A (010) slab of monoclinic AgCuO₂ in C2/m (film thickness 8.5 Å) was studied in DFT-LDA (remark: doubtful: it includes the strain energy of another functional's geometry), where its specific surface energy equals 1.48 J/m².
rhombohedral Fe₃Co₂ in R-3m was studied in GGA-PBE, where its magnetic moment equals 2.25 μ_B/atom.
An atomically thin sheet of trigonal ZrSSe in P3m1 (3L) was studied in DFT-LDA, where its calculated band-gap energy equals 0.54 eV. Experimentally, ZrSSe (P-3m1) has a band gap of 1.46 eV (single crystal, n-type, approximate).
Within GGA-PBE, a (110) slab of zinc-blende CdSe (film thickness 13.2 Å) is found to have a specific surface energy of 0.27 J/m².